First-principles data

Formula  Symmetry  System  Method  Remark  Result
reaction of TiHF3 with H2 to form TiH2F2 and HF in the gas phase  -  -  collision-limit rate theory on PW6B95-D3(BJ)//ωB97X-D3(BJ)  the same calculation in ωB97M-V missed its lab check on rates; no saddle was found, and the real rate may be far lower  upper bound on log10(k∞/cm³ molecule⁻¹ s⁻¹) at 100 °C -36.9; upper bound on log10(k∞/cm³ molecule⁻¹ s⁻¹) at 200 °C -30.7; upper bound on log10(k∞/cm³ molecule⁻¹ s⁻¹) at 300 °C -26.7; upper bound on log10(k∞/cm³ molecule⁻¹ s⁻¹) at 400 °C -23.9
SiO2 on (111) silicon  -  Si atom (bonded to 4 O at 1.59 to 1.64 Å; 4.0 Å from the defect's centre; 2.2 Å into the amorphous SiO2 from the interface) at an O dangling bond (backed by one Si) (charge 0; spin moment 1 μB; 4.2 Å into the amorphous SiO2 from the interface) in a stack  DFT-HSE06  one small model of the interface; atoms move off their sites; the defect has rebonded away from its first site  net charge on Si from ground-state IAO population analysis 1.84 e
reaction CoH(PF3)4(g) + Si2H6(g) → CoSi2(s) + 4 PF3(g) + 7/2 H2(g)  -  -  optB88-vdW//rev-vdW-DF2  this method missed its lab check, putting depositions too far uphill  ΔE_rxn (electronic) 0.44 eV; Gibbs reaction energy at 200 °C, all gases at 1 bar each -3.45 eV; Gibbs reaction energy at 300 °C, all gases at 1 bar each -4.18 eV; Gibbs reaction energy at 400 °C, all gases at 1 bar each -4.90 eV
silicon nitride wet-etch step in which aqueous H3O⁺ breaks the Si-N bond of the model cluster SiF3-NHSiH3 by acid hydrolysis  -  1 explicit waters beyond the reactants, c(etchant) = 1 mol/L, associative  B3LYP-D4/C-PCM  this method missed its lab check; with so few waters the barrier may be far off; ωB97M-V's Si-N barriers are far below those from measured etch rates  Gibbs energy change at 25 °C on going from the structure at the foot of the ωB97M-V barrier to the one at its top 52.8 kJ/mol
amorphous In-Ga-Zn oxide (In:Ga:Zn = 1:2:1)  -  O atom (bonded to 2 Ga and 1 Zn; 3.25 Å from the defect) at an O vacancy holding one H (charge +1; as H on metal; the missing O was bonded to 2 Ga and 1 Zn; nearest metals Ga at 1.6 Å, Zn at 2.6 Å, Ga at 2.7 Å, Ga at 2.9 Å and Ga at 3.1 Å)  DFT-r2SCAN  such values missed their lab check; a learned potential made the glass  nuclear quadrupole coupling constant C_Q of ¹⁷O 5.52 MHz; quadrupolar asymmetry 0.64
reactant complex of the gas-phase ligand exchange NiH(tmeda)Cl + BH3 → NiH2(tmeda) + BH2Cl  -  triplet; tmeda: tetramethylethylenediamine  ωB97M-V//ωB97X-D3(BJ) (ωB97X-V for some structures)  not checked against measurements; a ground state's spin is unsure  H − H(separated reactants) at 298 K -184.7 kJ/mol
Pt on Ti's site in amorphous Ti38B25N37  -  mean over sites  DFT-r2SCAN  not checked against measurements; a learned potential made the glass; sites were chosen for an easy hop of the host's atom  Em (hop into adjacent Ti vacancy) 0.87 eV
a-InGaZnO (In:Ga:Zn = 4:1:1)  -  O atom (bonded to 4 In; 2.88 Å from the defect) at an O vacancy (charge 0; the missing O was bonded to 2 In and 1 Ga; nearest metals Ga at 1.6 Å, In at 1.8 Å, In at 2.5 Å, In at 3.3 Å and In at 3.5 Å)  DFT-r2SCAN  not checked against measurements; a learned potential made the glass; with the core hole its sign may differ  initial-state O 1s core-level binding energy shift relative to the O average in the defect-free film 0.14 eV; initial-state oxygen 1s core-electron binding energy minus that of the same atom without the defect -0.03 eV
amorphous HfAl2O5  -  reaction Hf-O + NH3 → Hf-NH2 + H-O of one molecule with one Hf-O bond, at one 2.07 Å bond picked as typical, with the attacked Hf bonded to 7 O, and the leaving O to 1 Al and 2 Hf at angles of 109° and 114° to the bond  PBE0-D3(BJ) on r2SCAN+rVV10 geometries  the same calculation in r2SCAN+rVV10 missed its lab check on reaction energies; a learned potential made the glass; other bonds change too; the search is unsure in glasses with a metal; the molecule splits at another bond first; the attacked bond doesn't fully break  ΔEr with respect to the isolated gas molecule and the empty glass host (exothermic if < 0) 1.70 eV
H2O adsorbed on Si-terminated Mo3Si(110) precovered with 17.7 O per nm²  -  slab area 1.35 × 10⁻¹⁴ cm² per cell  RPBE//rev-vdW-DF2  the same calculation in rev-vdW-DF2 missed its lab check on clean surfaces; the surface itself rearranges; the layer rearranges into a lower form than its reference; the layer has a lower arrangement that the search missed; may include a further rebuilding of the surface  chemisorption or physisorption energy (negative if bound) -1.21 eV
bare NiSi (010) substrate (Pnma axes, b < a, c)  -  Si atom (in C3H10NSi; bonded to N and 3 C) of reacted SiMe3(NHSiMe3) (split into C3H9Si (on Si) and C3H10NSi (on Si)), θ = 0.44 nm⁻²  RPBE ΔSCF on r2SCAN+rVV10 geometries  its lab check passed, but had no case like this; the thin slab distorts; the surface is metastable, as it has a lower form; other products may be lower  BE(Si 2p3/2) relative to the Fermi edge with single-line experimental calibration 100.43 eV; Si 2p3/2 core-level shift with respect to the substrate line 0.75 eV
amorphous Ga2O3  -  Ga atom (bonded to 5 O at 1.81 to 2.14 Å), defect-free, quenched sample 8  LAK on r2SCAN geometries  such values missed their lab check; a learned potential made the glass  ⁷¹Ga quadrupolar coupling constant C_Q 22.1 MHz
SiH3OCH(CH3)2(ads) → SiH2OCH(CH3)2(ads) + H(ads) on Ti5Si3(0001) with mixed Si/Ti termination  -  -  rev-vdW-DF2  this method missed its lab check; the saddle has no imaginary mode on a rigid slab; the program warned about an electronic state; the barrier may be too low, as DFT didn't follow the whole path; it probably has a faster way to split; the saddle is mainly another motion than the bond's breaking  ETS relative to the gas-phase reactant -2.64 eV
wurtzite GaN  -  B_Ga-Mg_Ga associate, charge 0, C1 symmetry, atom: the defect's B, with 3 N as neighbours  DFT-r2SCAN  -  on-site force constant along the stiffest axis (all other atoms fixed) 29.7 eV/Å²; on-site force constant along the intermediate principal axis (all other atoms fixed) 23.5 eV/Å²; on-site force constant along the softest direction (all other atoms fixed) 16.1 eV/Å²
SiH3N(CH3)2 adsorbed on Si-terminated NbSi2(10-12) precovered with 16.3 F per nm²  -  1.53 nm² cell  optB88-vdW//rev-vdW-DF2  the same calculation in rev-vdW-DF2 missed its lab check on clean surfaces; the surface itself rearranges; it may split as it lands; the layer has a lower arrangement that the search missed; may include a further rebuilding of the surface  chemisorption or physisorption energy (negative if bound) -0.69 eV
aqueous-phase Si-O bond breaking of the silylated oxide or low-k film cluster model Si(OH)3-OSi(CH3)3 by H3PO4  -  3 additional explicit H₂O, etchant at 1 mol L⁻¹, associative reaction path  PBE0-D3(BJ)/SMD//B3LYP-D4  this method missed its lab check  activation free energy at 25 °C (largest rise from the reactants or any earlier minimum) 73.3 kJ/mol; common logarithm of the transition-state theory (TST) rate per bond per second in 1 molar etchant at 25 °C -0.1
bilayer of BiTeBr (Te-Bi-Br from the bottom) in AbC AcB stacking  -  stacking listed bottom to top, anions in uppercase  DFT (LDA)  not checked against measurements  vacuum-aligned VBM (upper-side vacuum) -6.557 eV; CBM energy referenced to the top-surface vacuum level -5.531 eV
hexagonal MoC  #187  vacancy-assisted germanium migration, on the C sublattice, in a pair with one C vacancy  RPBE on r2SCAN geometries  not checked against measurements  solute–vacancy binding energy (positive = attractive) 0.20 eV
amorphous SiO2 with a surface OH density of 4.1 nm⁻²  -  Al atom (in AlBr; bonded to Br, and to 3 O of the surface) of the adsorbed product of the step O-H* + O-AlBr2* → (O)2AlBr* + HBr (earlier: AlBr3 monomer binds at O-H and loses Br as HBr), θ = 0.69 nm⁻²  HSE06 ΔSCF on r2SCAN+rVV10 geometries  not checked against measurements; one small patch, and a learned potential made the glass; the surface is metastable, as it has a lower form; the product may have lower forms  Al 2p3/2 binding energy shift relative to Al bonded to 3 Br in gas-phase AlBr3 -1.39 eV
orthorhombic Hf0.5Zr0.5O2 capacitor with W(001) electrodes and 6.0 excess oxygen atoms per nm²  -  W atom (bonded to 2 O at 2.07 to 2.20 Å and 6 W at 2.52 to 3.19 Å; 2.1 Å from the defect's centre; in the electrode's outer plane that the polarization points away from) at an O vacancy (1.4 Å outside the electrode's outer plane that the polarization points away from) in a stack  PBEsol ΔSCF on r2SCAN geometries  atoms' shifts narrowly missed their lab check; one small model of the interface; the stack has a lower, rebuilt form; atoms move off their sites; the defect has rebonded away from its first site  W 4f7/2 CEBE (zero at EF, scale calibrated to one measured line) 31.39 eV; W 4f XPS chemical shift from the mean line of the electrode interior in the defect-free stack 0.34 eV; initial-state (IS) core-level shift ΔEIS of W 4f, with the mean binding energy inside the electrode of the defect-free system taken as zero 0.51 eV; W 4f CLS, final-state part (ref. electrode interior mean, no defect) -0.17 eV
individual Ag atom on the (0001) surface of Os  -  -  transition-state theory on PBEsol with r2SCAN+rVV10's prefactor  the same calculation in r2SCAN+rVV10 missed its lab check on barriers  Γ_hop per path in the easiest direction at 25 °C 3.2e+10 s⁻¹
reaction of HfF4 with CH3CH2OH to form Hf(CH3CH2O)F3 and HF in the gas phase  -  -  collision-limit rate theory on r2SCAN-D4//ωB97X-D3(BJ)  the same calculation in ωB97M-V missed its lab check on rates; no saddle was found, and the real rate may be far lower  upper bound on log10(k∞/cm³ molecule⁻¹ s⁻¹) at 100 °C -13.8; upper bound on log10(k∞/cm³ molecule⁻¹ s⁻¹) at 200 °C -12.9; upper bound on log10(k∞/cm³ molecule⁻¹ s⁻¹) at 300 °C -12.3; upper bound on log10(k∞/cm³ molecule⁻¹ s⁻¹) at 400 °C -11.9
Pd substituting for one Co atom at a depth of 0.9 Å in Co/Si-terminated CoSi(100)  -  -  rev-vdW-DF2  this method missed its lab check on pure metals  energy change on moving the impurity to this site from an equivalent site 4.3 Å below the surface -0.64 eV
orthorhombic TiSi2  #70  Ar bound to the Si vacancy, argon with 5 Ti and 9 Si in its coordination shell  RPBE on rescaled r2SCAN geometries  not checked against measurements; the small cell strains the interstitial, raising its energy  binding energy of interstitial argon to the vacancy excluding ZPE (positive for attraction) 4.44 eV; energy released when the vacancy captures an interstitial Ar atom (positive if exothermic, with r²SCAN zero-point correction) 4.44 eV